When Cr3Ir13 in Amm2 is calculated with TM (remark: doubtful), the total magnetic moment per atom is 0.29 μ_B/atom.
When tetragonal Fe4Ir2GaGe in P-4m2 is calculated with r2SCAN, the total magnetic moment per atom is 1.40 μ_B/atom.
When VPtAl in P63/mmc (spins ferromagnetic) is calculated with PBEsol+SOC (remark: doubtful), the total magnetic moment per atom is 0.06 μ_B/atom.
When tetragonal MgMnCu4Cd2 in P4/mmm is calculated with r2SCAN, the total magnetic moment per atom is 0.00 μ_B/atom.
When Co7Ag in Fmm2 is calculated with PBEsol, the total magnetic moment per atom is 1.39 μ_B/atom.
We ran PBEsol on tetragonal MgNi6Ga in P4/mmm (keeping the MgPt6Ga lattice) and found that its total magnetic moment per atom is 0.27 μ_B/atom.
When tetragonal InCrFCl2 in P4/mmm (up-up-down spin configuration) is calculated with PBEsol, the total magnetic moment per atom is 0.27 μ_B/atom.
We ran PBEsol on tetragonal Li2MnCl4 in I-4 (120° spin-spiral state) and found that its total magnetic moment per atom is 0.00 μ_B/atom.
We ran WC on Ba2RuZnO6 in I4/mmm (on the lattice of Sr2RuZnO6) and found that its total magnetic moment per atom is 0.19 μ_B/atom.
When monoclinic TiV2NbO8 in P2/m is calculated with LDA, the total magnetic moment per atom is 0.24 μ_B/atom.
When A-type terbium(III) oxide ((0001) biaxial strain, ε = -1%) is calculated with PBEsol+SOC, the total magnetic moment per atom is 2.37 μ_B/atom.
We ran HSE06 on cubic Mo7Co in Im-3m and found that its total magnetic moment per atom is 0.38 μ_B/atom.
When cubic AlMo2Mn in F-43m is calculated with r2SCAN (remark: not the ground state), the total magnetic moment per atom is 0.87 μ_B/atom.
When orthorhombic TiTaCr2N4 in Pmm2 (P = 4.5 GPa) is calculated with WC, the total magnetic moment per atom is 0.48 μ_B/atom.
We ran WC on cubic TiFe4In in F-43m ((111) biaxial strain, ε = +1.6%) (remark: doubtful) and found that its total magnetic moment per atom is 1.06 μ_B/atom.
When orthorhombic CrNi3As2 in Ibam (keeping the CrPd3As2 lattice) is calculated with r2SCAN, the total magnetic moment per atom is 0.66 μ_B/atom.
We ran r2SCAN on tetragonal Rb2NiBr5 in I4mm and found that its total magnetic moment per atom is 0.12 μ_B/atom.
We ran LDA on cubic WCo2Al in Fm-3m and found that its total magnetic moment per atom is 0.36 μ_B/atom.
We ran PBE+U on monoclinic Mn2VO5 in C2/c and found that its total magnetic moment per atom is 1.12 μ_B/atom.
When orthorhombic Co3Cu in Pmmn is calculated with PBEsol, the total magnetic moment per atom is 1.23 μ_B/atom.
We ran HSE06 on WPt2Co in Cmcm (at 6 GPa) and found that its total magnetic moment per atom is 0.69 μ_B/atom.
When orthorhombic CoPt2Cu3 in Pmmm ((001) biaxial strain, ε = +0.5%) is calculated with HSE06, the total magnetic moment per atom is 0.44 μ_B/atom.
We ran PBEsol on monoclinic Mn2Co2Ni5 in C2/m and found that its total magnetic moment per atom is 1.24 μ_B/atom.
We ran r2SCAN on tetragonal YCo2P2 in P4/nmm (keeping the YRh2P2 lattice) and found that its total magnetic moment per atom is 0.20 μ_B/atom.
We ran PBEsol on cubic Mn4Co8ZnIn3 in Pm-3m ((110) biaxial strain, ε = -1%) and found that its total magnetic moment per atom is 1.01 μ_B/atom.
We ran HSE06 on trigonal PbMn2Cl6 in P-31m (uniaxial strain ∥ [0001]: +2%, transverse dimensions constant) and found that its total magnetic moment per atom is 1.11 μ_B/atom.
We ran PBEsol on tetragonal FeRhAl2 in P4/mmm and found that its total magnetic moment per atom is 0.10 μ_B/atom.
We ran BLYP on orthorhombic TiRuCoCu in Pmmm and found that its total magnetic moment per atom is 0.32 μ_B/atom.
We ran PBEsol on trigonal BaFeSbO6 in P312 (antiferromagnetic order between adjacent (10-11) planes) and found that its total magnetic moment per atom is 0.00 μ_B/atom.
When hexagonal Fe2InN in P6_3/mmc is calculated with LDA, the total magnetic moment per atom is 0.38 μ_B/atom.
When tetragonal CrPt9Cu2 in P4/mmm is calculated with PBEsol+SOC, the total magnetic moment per atom is 0.21 μ_B/atom.
When trigonal Nb2Ru7Co in P3m1 is calculated with HSEsol, the total magnetic moment per atom is 0.21 μ_B/atom.